crystal & symmetry & method & result \\
\hline
monoclinic Y$_2$Se$_3$ & C2/c & DFT-LDA & mean atomic volume 26.7 Å^3/atom \\
tetragonal AgInGeTe$_4$ & I-4 & PET-OMat-S (machine-learned potential) & formation energy from the elements -0.18 eV atom⁻¹ \\